Simulation summary

## Cr2VMoO6 in R3, rhombohedral
r2SCAN+U results
highest phonon frequency: 685 cm-1
highest longitudinal phonon frequency at gamma: 677 cm-1
mean phonon frequency: 393 cm-1
Debye temperature of the mean phonon frequency: 754 K
widest phonon gap: 17 cm-1
zero point energy: 73.1 meV/atom

## type-I clathrate Si in Pm-3n, cubic
r²SCAN results
highest phonon frequency: 484 cm-1
mean phonon frequency: 327 cm-1
Debye temperature of the mean phonon frequency: 627 K
widest phonon gap: 8 cm-1
zero point energy: 60.7 meV/atom
isochoric specific heat at 298 K: 0.711 J/(g K)
expt.: Si (diamond, Fd-3m): Debye temperature 650 K

## Cs2V4O9 in P4_2/m, tetragonal
r2SCAN+U results
highest phonon frequency: 1022 cm-1
mean phonon frequency: 364 cm-1
Debye temperature of the mean phonon frequency: 698 K
widest phonon gap: 181 cm-1
zero point energy: 67.7 meV/atom
isochoric specific heat at 298 K: 0.459 J/(g K)

## α-Fe2O3
r2SCAN+U results
highest phonon frequency: 668 cm-1
mean phonon frequency: 363 cm-1
Debye temperature of the mean phonon frequency: 697 K
widest phonon gap: 0 cm-1
zero point energy: 67.5 meV/atom
isochoric specific heat at 298 K: 0.598 J/(g K)
expt.: Debye temperature 641 K (hematite, polycrystal, 298 K, from elastic constants)

## Na2Zn2Si2O7 in Ama2
r²SCAN results
highest phonon frequency: 1046 cm-1
highest longitudinal phonon frequency at gamma: 1046 cm-1
mean phonon frequency: 413 cm-1
Debye temperature of the mean phonon frequency: 793 K
widest phonon gap: 126 cm-1
zero point energy: 76.8 meV/atom

## Zn2AlO2N in Cmc2_1, orthorhombic
r²SCAN results
highest phonon frequency: 852 cm-1
highest longitudinal phonon frequency at gamma: 852 cm-1
mean phonon frequency: 391 cm-1
Debye temperature of the mean phonon frequency: 750 K
widest phonon gap: 41 cm-1
zero point energy: 72.7 meV/atom

## CaMoN3 in C2/m, monoclinic
r²SCAN results
highest phonon frequency: 991 cm-1
mean phonon frequency: 396 cm-1
Debye temperature of the mean phonon frequency: 759 K
widest phonon gap: 126 cm-1
zero point energy: 73.6 meV/atom
isochoric specific heat at 298 K: 0.513 J/(g K)

## PbBi4Te7 in P-3m1, trigonal
r2SCAN+rVV10 results
highest phonon frequency: 145 cm-1
mean phonon frequency: 81 cm-1
Debye temperature of the mean phonon frequency: 155 K
widest phonon gap: 0 cm-1
zero point energy: 15.0 meV/atom
isochoric specific heat at 298 K: 0.152 J/(g K)

## MgZnSi2P4 in I-4, tetragonal
r²SCAN results
highest phonon frequency: 512 cm-1
highest longitudinal phonon frequency at gamma: 512 cm-1
mean phonon frequency: 292 cm-1
Debye temperature of the mean phonon frequency: 560 K
widest phonon gap: 34 cm-1
zero point energy: 54.3 meV/atom

## AgInTeS in I2_12_12_1, orthorhombic
r2SCAN+rVV10 results
remark: has imaginary modes
highest phonon frequency: 313 cm-1
highest longitudinal phonon frequency at gamma: 313 cm-1

## Ag2FeInO4 in P-3m1, trigonal
r2SCAN+U results
highest phonon frequency: 660 cm-1
mean phonon frequency: 292 cm-1
Debye temperature of the mean phonon frequency: 561 K
widest phonon gap: 9 cm-1
zero point energy: 54.4 meV/atom
isochoric specific heat at 298 K: 0.363 J/(g K)

## Rb3BS3 in P2_1/c, monoclinic
r2SCAN+rVV10 results
highest phonon frequency: 832 cm-1
highest longitudinal phonon frequency at gamma: 832 cm-1
mean phonon frequency: 211 cm-1
Debye temperature of the mean phonon frequency: 404 K
widest phonon gap: 285 cm-1
zero point energy: 39.2 meV/atom

## Ba3Pb2Cl10 in R-3m
r2SCAN+rVV10 results
highest phonon frequency: 208 cm-1
highest longitudinal phonon frequency at gamma: 208 cm-1
mean phonon frequency: 120 cm-1
Debye temperature of the mean phonon frequency: 229 K
widest phonon gap: 0 cm-1
zero point energy: 22.2 meV/atom

## MnGaAlO4 in Cmcm
r2SCAN+U results
highest phonon frequency: 864 cm-1
highest longitudinal phonon frequency at gamma: 864 cm-1
mean phonon frequency: 396 cm-1
Debye temperature of the mean phonon frequency: 761 K
widest phonon gap: 24 cm-1
zero point energy: 73.7 meV/atom

## alpha-Na2S2
r²SCAN results
highest phonon frequency: 482 cm-1
mean phonon frequency: 177 cm-1
Debye temperature of the mean phonon frequency: 339 K
widest phonon gap: 186 cm-1
zero point energy: 32.8 meV/atom
isochoric specific heat at 298 K: 0.842 J/(g K)

## Cr2TiS4 in C2/m, monoclinic
r²SCAN results
remark: may be too low, without LO-TO splitting
highest phonon frequency: 361 cm-1